According to rev-vdW-DF2, the dissociation of adsorbed CH2C(CH)OH into adsorbed CH2C(CH)O and H on Rh(111) has a O-H distance in the transition state (breaking bond) of 1.44 Å, a magnitude of the transition state's imaginary frequency (rigid slab) of 1156 cm-1, a net Bader charge on the adsorbate in the transition state of -0.43 e and a zero-point correction to the forward barrier of -0.20 eV.